DFT results

Within r2SCAN+D3(BJ), W2SeTe3 in P3m1 (at 4.5 GPa) is found to have a theoretical band gap of 0.64 eV.